Compound  System  Theory  Remark  Soft-mode wavenumber along a [cm^-1]  Soft-mode frequency (E ∥ b) [cm^-1]  Soft-mode wavenumber along c [cm^-1]  Fractional soft-mode contribution to ε_ion along a  Relative contribution of the soft mode to the lattice dielectric constant along b  c-axis soft-mode contribution normalized to the c-axis ionic dielectric constant
rutile TiO2  commensurately strained (111) film on WO2, C2/c structure, indexed on the ideal rutile cell with a ≤ b  DFT (LDA)  the same calculation in r2SCAN+rVV10 missed its lab check; r2SCAN+rVV10 missed a lab check of how strain shifts anatase's soft mode; undoped rutile TiO2 comes out much too soft  134  134  96  0.15  0.15  0.22